Computed values

strained cells' stresses (r2SCAN) predicts that kesterite-type Cu$_{2}$SiTe$_{4}$Zn (temperature: 600, bands: hse06, carriers: holes, doping: 19) has a longitudinal modulus M passed to AMSET of 94 GPa.